{"compound": "SbSeCl", "space_group": "#186", "system": "two-dimensional crystal, 2 layers", "method": "PET-MAD-S 1.6+D3(BJ) (machine-learned potential)", "cleavage energy [J/m²]": 0.33}
{"compound": "W2Mo3S9Se", "space_group": "#8", "system": "two-dimensional crystal, 2 layers", "method": "rVV10", "cleavage energy [J/m²]": 0.48}
{"compound": "SbAsO3", "space_group": "#14", "system": "two-dimensional crystal, 1 layer", "method": "rVV10", "cleavage energy [J/m²]": 0.44}
{"compound": "ZrSnS2Te2", "space_group": "#6", "system": "two-dimensional crystal, 3 layers", "method": "r2SCAN+D3(BJ)", "remark": "doubtful", "cleavage energy [J/m²]": 0.35}
{"compound": "alpha-zirconium diiodide", "system": "two-dimensional crystal, 4 layers", "method": "HSE06+D3", "cleavage energy [J/m²]": 0.20}
{"compound": "AgNCO", "space_group": "#11", "system": "two-dimensional crystal, 1 layer", "method": "rVV10", "cleavage energy [J/m²]": 0.61}
{"compound": "WMoSSe3", "space_group": "#26", "system": "two-dimensional crystal, 1 layer", "method": "r2SCAN+D3(BJ)", "cleavage energy [J/m²]": 0.46}
{"compound": "Zr2SSeTe2", "space_group": "#6", "system": "two-dimensional crystal, 2 layers", "method": "r2SCAN+D3(BJ)", "cleavage energy [J/m²]": 0.36}
{"compound": "SnGeO3", "space_group": "#14", "system": "two-dimensional crystal, 2 layers", "method": "rVV10", "cleavage energy [J/m²]": 0.31}
{"compound": "CuTeSeCl", "space_group": "#14", "system": "two-dimensional crystal, 3 layers", "method": "r2SCAN+D3(BJ)", "cleavage energy [J/m²]": 0.39}
{"compound": "MgAl2Se4", "space_group": "R-3m", "system": "sheet, 1 layer", "method": "rVV10", "cleavage energy [J/m²]": 0.30}
{"compound": "In3GaSe2S2", "space_group": "#6", "system": "two-dimensional crystal, 2 layers", "method": "SevenNet-0+D3(BJ) (machine-learned potential)", "cleavage energy [J/m²]": 0.29}
{"compound": "Pb2CdI6", "space_group": "#162", "system": "two-dimensional crystal, 2 layers", "method": "PET-OMAD-S+D3(BJ) (machine-learned potential)", "cleavage energy [J/m²]": 0.35}
{"compound": "ordered HfS1.4Se0.6", "space_group": "#8", "system": "two-dimensional crystal, 2 layers", "method": "rVV10", "cleavage energy [J/m²]": 0.39}
{"compound": "PtSe2Br2", "space_group": "#12", "system": "two-dimensional crystal, 3 layers", "method": "rVV10", "cleavage energy [J/m²]": 0.39}
{"compound": "ordered MoS1.5Te0.5", "space_group": "#26", "system": "two-dimensional crystal, 2 layers", "method": "r2SCAN+rVV10", "cleavage energy [J/m²]": 0.43}
{"compound": "HRhS2", "space_group": "#31", "system": "two-dimensional crystal, 1 layer", "method": "HSE06+D3", "cleavage energy [J/m²]": 0.30}
{"compound": "copper peroxide", "space_group": "#166", "system": "two-dimensional crystal, 2 layers", "method": "r2SCAN+D3(BJ)", "cleavage energy [J/m²]": 0.62}
{"compound": "HgPF6Br", "space_group": "P1", "system": "sheet, 1 layer", "method": "PET-MAD-S 1.6+D3(BJ) (machine-learned potential)", "cleavage energy [J/m²]": 0.37}
{"compound": "InSbTe2", "space_group": "#11", "system": "two-dimensional crystal, 1 layer", "method": "BEEF-vdW", "cleavage energy [J/m²]": 0.29}
{"compound": "TiTe2", "space_group": "P63mc", "system": "sheet, 4 layers", "method": "rVV10", "cleavage energy [J/m²]": 0.47}
{"compound": "magnesium molybdate", "space_group": "#15", "system": "two-dimensional crystal, 2 layers", "method": "PET-MAD-S 1.6+D3(BJ) (machine-learned potential)", "cleavage energy [J/m²]": 0.43}
{"compound": "BiInSb2Se6", "space_group": "#8", "system": "two-dimensional crystal, 1 layer", "method": "rVV10", "cleavage energy [J/m²]": 0.41}
{"compound": "Na2HfI6", "space_group": "#148", "system": "two-dimensional crystal, 2 layers", "method": "rev-vdW-DF2", "cleavage energy [J/m²]": 0.18}
{"compound": "ZnTeMoO6", "space_group": "#18", "system": "two-dimensional crystal, 2 layers", "method": "r2SCAN+rVV10", "cleavage energy [J/m²]": 0.54}
{"compound": "PtSSe", "space_group": "R-3m", "system": "sheet, 4 layers", "method": "r2SCAN+D3(BJ)", "cleavage energy [J/m²]": 0.50}
{"compound": "Cu2MoSe4", "space_group": "#121", "system": "two-dimensional crystal, 3 layers", "method": "rVV10", "cleavage energy [J/m²]": 0.43}
{"compound": "Mo2SSeTe2", "space_group": "C2/m", "system": "sheet, 2 layers", "method": "HSE06+D3", "cleavage energy [J/m²]": 0.38}
{"compound": "magnesium telluride", "space_group": "#166", "system": "two-dimensional crystal, 1 layer", "method": "LDA", "cleavage energy [J/m²]": 0.13}
{"compound": "Hf2TiS5Se", "space_group": "#8", "system": "two-dimensional crystal, 3 layers", "method": "HSE06+D3", "cleavage energy [J/m²]": 0.27}
{"compound": "Sn4GeS4Se6", "space_group": "#8", "system": "two-dimensional crystal, 1 layer", "method": "rVV10", "cleavage energy [J/m²]": 0.37}
{"compound": "ordered SnS1.6Se0.4", "space_group": "#12", "system": "two-dimensional crystal, 2 layers", "method": "r2SCAN+D3(BJ)", "cleavage energy [J/m²]": 0.30}